NiSi (nickel monosilicide) [Pmmn, #59], with the a axis shorter than b by LAK (remark: not checked against measurements) -> ballistic conductance per area (across the (111) plane) 0.527 ×10¹⁵ S/m², ballistic conductance per area (mean over all planes) 0.539 ×10¹⁵ S/m²
amorphous InGaZnO4, O atom (of a hydroxyl; neighbours Ga at 1.85 Å (which has 4 O), Ga at 2.01 Å (6 O); H at 1.006 Å; 1.01 Å from the defect) at interstitial H (charge -1; as a hydroxyl; nearest metals Ga at 2.2 Å, Ga at 2.5 Å, Ga at 2.7 Å, Zn at 2.8 Å and In at 3.0 Å) by r²SCAN (remark: such values missed their lab check; a learned potential made the glass; metals trap two of the electrons, and in HSE06 such forms are almost never as stable as charge +1; includes a lasting rearrangement of the glass) -> quadrupole coupling C_Q of ¹⁷O 5.69 MHz, field-gradient asymmetry η 0.19
dissociation of adsorbed TaI₃ into TaI₂* and I* on Si-terminated TaSi₂(10-12) by harmonic transition-state theory on RPBE//rev-vdW-DF2 (remark: the surface itself rearranges) -> log10 of the forward rate constant in s⁻¹ (200 °C) 9.3, log10 of the forward rate constant in s⁻¹ (300 °C) 9.9, log10 of the forward rate constant in s⁻¹ (400 °C) 10.4, log10 of the backward rate constant in s⁻¹ (300 °C, per site at unit coverages) 13.1
monoclinic HfO2 [P21/c], N on O's site, on the O site with 3 Hf neighbours at a mean 2.08 Å, net spin 1 μB at charge +2 and 0 μB at charge +1, in a metastable form at charge +2 by r²SCAN (remark: one charge is never the lowest (negative U); from an extrapolated curve; such barriers missed their lab check, and real ones can be far lower) -> Marcus capture barrier (electron capture at charge +2) 1.32 eV